We ran r2SCAN meta-GGA on the (100) surface of Ag3CuIn [Pnma] (3.5 Å film) and found that its average nearest-neighbor distance is 2.661 angstrom, its z$_{max}$ − z$_{min}$ of the slab's atomic positions is 2.467 angstrom and its shortest interatomic distance d$_{min}$ is 2.332 angstrom. When the (001) surface of rock-salt KBr [Fm-3m] (19.7 Å film) is calculated with PET-OMat-S (machine-learned potential), the surface energy is 0.1 J/m2.